HfTa2TiSe8 (space group Cm), sheet, 1 layer
functional: rVV10
vacuum work function: 5.10 eV

AuGa (space group Pnma), (110) surface, 7.8 Å film
functional: DFT (r2SCAN)
vacuum work function: 4.39 eV

Se4 Ti3 (space group C2/m, no. 12), (010)-oriented surface, 8.7 Å thin film
functional: DFT-PBEsol
vacuum work function: 4.44 eV

As1 Ru1 Sb1 (space group P21/c, no. 14), (110)-oriented surface, 12.4 Å thin film
functional: DFT-PBEsol
vacuum work function: 4.63 eV

NbPtCu (space group P-6m2), (11-20) surface, 6.5 Å film
functional: DFT (r2SCAN)
vacuum work function: 4.78 eV

silver(II) trifluoromethanesulfonate (space group P-1, no. 2), 2D sheet, 2-layer slab
functional: DFT (LDA)
vacuum work function: 7.13 eV

K1 O3 Ru1 (space group R-3m, no. 166), (10-11)-oriented surface, 13.4 Å thin film
functional: DFT-PBEsol
vacuum work function: 3.25 eV

Au6In3Sb2 (space group P21/c), (010) surface, 11.3 Å film
functional: DFT (LDA)
vacuum work function: 4.52 eV

PtGe2 (space group Fm-3m), (311) surface, 9.0 Å film
functional: TM
vacuum work function: 4.72 eV

Pd1 Rh4 Ta5 (space group P4/mmm, no. 123), (101)-oriented surface, 11.2 Å thin film
functional: vdW-DF3-opt2
vacuum work function: 4.41 eV

ScHfIr2 (space group I4/mmm), (100) surface, 6.6 Å film
functional: BEEF-vdW
vacuum work function: 4.42 eV

Al1 Au1 Ti1 (space group I4mm, no. 107), (110)-oriented surface, 8.3 Å thin film
functional: AM05
vacuum work function: 4.06 eV

Co7 Pt6 (space group R-3m, no. 166), (10-11)-oriented surface, 4.0 Å thin film
functional: DFT-PBEsol
vacuum work function: 5.18 eV

Ti3Cu (space group P4/mmm), (110) surface, 6.1 Å film
functional: DFT-PBEsol
vacuum work function: 4.00 eV

Al5 Ni4 Ru1 (space group P4/mmm, no. 123), (110)-oriented surface, 8.2 Å thin film
functional: DFT-PBEsol
vacuum work function: 4.83 eV

Pt1 Sc2 Sn1 (space group P4/mmm, no. 123), (110)-oriented surface, 9.3 Å thin film
functional: optPBE-vdW
vacuum work function: 3.91 eV